{"compound": "C26H24N2NiO2S4", "space_group": "P-1", "method": "r²SCAN+rVV10", "formation energy [eV per atom]": -0.05}
{"compound": "Ag2Ga7Zn2", "space_group": "C2/c", "method": "r2SCAN", "formation energy [eV per atom]": 0.07}
{"compound": "rock-salt lead polonide", "method": "r²SCAN+rVV10", "formation energy [eV per atom]": -0.33}
{"compound": "HgSb2Se4", "space_group": "C2/m", "method": "r²SCAN+rVV10", "formation energy [eV per atom]": -0.28}